compound & symmetry & method & heat of formation [eV/atom] & expt. \\
\hline
RhPtBe2 & Fm-3m & DFT (r2SCAN) & -0.80 & - \\
OTi$_{3}$ & P6$_{3}$/mcm & DFT (PBEsol) & -1.37 & - \\
copper monoiodide & Pmm2 & vdW-DF-cx & -0.02 & CuI (F-43m): formation enthalpy -67.8 kJ/mol (298.15 K) \\
orthorhombic Cu$_3$BS$_3$ & #20 & hybrid DFT (HSE06) & -0.28 & - \\
Gd2Mg3Au5 & R-3m & DFT (PBE) & -0.72 & - \\
vacancy-ordered double perovskite dipotassium hexabromoplatinate & - & DFT (PBE) & -1.00 & formation enthalpy -1040 kJ/mol (single crystal, 298 K) \\
La2Cu17 & R-3m & DFT (r2SCAN) & -0.08 & - \\
Mn$_{2}$O$_{5}$Sr$_{2}$ & Fmm2 & r²SCAN+U & -2.49 & - \\